Within SCAN, Cd5STe2Se2 (space group P1) (remark: doubtful: it includes the strain energy of another functional's geometry) is found to have an energy of mixing ΔE_mix (reference states: Cd5STe4 and Cd5SSe4, both in space group I-4) of 6.073 meV per atom.